| compound | case | method | remark | Fermi level, counted upwards from the conduction band minimum, at which the ion takes two electrons and parts into a neutral O vacancy and a distant ion (charge +1) [eV] |
|---|---|---|---|---|
| Cl_O in amorphous In-Ga-Zn-O (In:Ga:Zn = 1:2:1) | fourfold oxygen site, bonds of 1.95 and 1.98 Å to Ga, 2.03 Å to Zn and 2.16 Å to In before defect formation | HISS | a learned potential made the glass; not checked against measurements; one site in one model; may include the glass's own relaxation | 0.28 |
| Cl_O in amorphous In-Ga-Zn-O (In:Ga:Zn = 1:1:2) | O site with Zn–O bonds of 1.98 and 2.13 Å and In–O bonds of 2.11 and 2.21 Å before substitution | HISS | a learned potential made the glass; not checked against measurements; one site in one model; includes a lasting rearrangement of the glass | 0.12 |
| F_O in amorphous In-Ga-Zn-O (In:Ga:Zn = 4:2:3) | In–O bond distances of 2.07, 2.10 and 2.17 Å at this oxygen site before the defect is introduced | r²SCAN | a learned potential made the glass; not checked against measurements; one site in one model | 0.85 |
| O-site F dopant in low-density a-InGaZnO4 (5.24 g/cc) | O site originally coordinated by Ga (1.83 Å), Zn (1.98 Å) and In (2.05 Å) | HSE | a learned potential made the glass; not checked against measurements; one site in one model | 0.20 |
| F_O in amorphous In-Ga-Zn-O (In:Ga:Zn = 2:1:3) | at an O position whose bonds measured 1.94 and 1.97 Å to Zn and 2.12 and 2.27 Å to In before the defect was created | HISS | a learned potential made the glass; not checked against measurements; one site in one model | 0.28 |
| Cl on O's site in amorphous In-Ga-Zn oxide (In:Ga:Zn = 3:1:1) | at an O site originally bonded to Ga at 1.85 Å, Ga at 1.95 Å, In at 2.16 Å | HSE | a learned potential made the glass; not checked against measurements; one site in one model | 1.20 |
| F_O in amorphous In-Ga-Zn-O (In:Ga:Zn = 5:1:6) | at the oxygen position bound to zinc at 1.94, 1.97 and 2.03 Å and to indium at 2.10 Å before defect formation | DD-PBE0 | a learned potential made the glass; not checked against measurements; one site in one model | 0.74 |
| F_O in amorphous In-Ga-Zn-O (In:Ga:Zn = 10:1:1) | In–O bond distances of 2.09, 2.15 and 2.18 Å at this oxygen site before the defect is introduced | r²SCAN | a learned potential made the glass; not checked against measurements; one site in one model | 1.01 |